First-principles data

| crystal | system | method | remark | isotropic part of the ¹¹⁵In hyperfine tensor [MHz] | principal ¹¹⁵In hyperfine coupling constant of least magnitude [MHz] | intermediate-magnitude principal value of the ¹¹⁵In hyperfine tensor [MHz] | ¹¹⁵In A-tensor principal value (largest by absolute value) [MHz] |
|---|---|---|---|---|---|---|---|
| amorphous indium gallium zinc oxide with an atomic ratio of In:Ga:Zn = 2:1:2 | In atom (neighbours O at 2.10, 2.10, 2.12 and 2.13 Å; nearest metal Zn at 2.77 Å; 2.32 Å from the defect) with the most spin in its sphere at an O vacancy holding one H (charge 0; as H on metal; the missing O was bonded to 2 In and 1 Zn; nearest metals Zn at 1.8 Å, In at 2.2 Å, In at 2.3 Å, Zn at 2.9 Å and Ga at 3.5 Å) | LAK on r²SCAN geometries | not checked against measurements; a learned potential made the glass; it may ionize in a larger cell; the isotropic part lacks core polarization; this form is never the stable one in HSE06 | 2239 | 2166 | 2171 | 2381 |
| amorphous indium gallium zinc oxide with an atomic ratio of In:Ga:Zn = 5:1:6 | In atom (neighbours O at 2.03, 2.16, 2.17, 2.18, 2.25 and 2.36 Å; nearest metal In at 3.15 Å; 5.31 Å from the defect) at an O vacancy with one H 4.0 Å away (charge 0; as H on metal; the missing O was bonded to 4 Zn; the metals nearest to the vacant site are Zn at 1.7 Å, Zn at 1.9 Å, Zn at 2.0 Å, In at 2.5 Å and Zn at 3.2 Å) | HSE06 on r²SCAN geometries | not checked against measurements; a learned potential made the glass; it may ionize in a larger cell; this method's Ga and In couplings were 30 to 70% too small in two measured radicals; the isotropic part lacks core polarization; this form is never the stable one in HSE06 | 88.0 | 86.0 | 86.0 | 93.0 |
| amorphous In-Zn mixed oxide with a molar In-to-Zn ratio of 5:1 | In atom (neighbours O at 2.04, 2.04 and 2.15 Å; nearest metal Zn at 3.13 Å; 2.71 Å from the defect) with the most spin in its sphere at an O vacancy holding one H (charge 0; as H on metal; the missing O was bonded to 4 In; nearest metals In at 1.8 Å, In at 2.4 Å, In at 2.7 Å, In at 2.7 Å and Zn at 3.4 Å) | LAK on r²SCAN geometries | not checked against measurements; a learned potential made the glass; it may ionize in a larger cell; the isotropic part lacks core polarization; this form is never the stable one in HSE06 | 3630 | 3526 | 3528 | 3836 |
| a-InGaZnO4 cooled at a rate of 270 × 10¹² K/s | In atom (neighbours O at 2.14, 2.16, 2.25 and 2.27 Å; nearest metal Ga at 3.06 Å; 2.02 Å from the defect) with the most spin in its sphere at an O vacancy with one H 3.7 Å away (charge 0; as H on metal; the missing O was bonded to 2 In and 1 Ga; the metals nearest to the vacant site are In at 2.0 Å, Zn at 2.2 Å, Zn at 2.6 Å, Zn at 2.7 Å and Ga at 2.9 Å) | HSE06 on r²SCAN geometries | not checked against measurements; a learned potential made the glass; it may ionize in a larger cell; this method's Ga and In couplings were 30 to 70% too small in two measured radicals; the isotropic part lacks core polarization | 6331 | 6258 | 6261 | 6473 |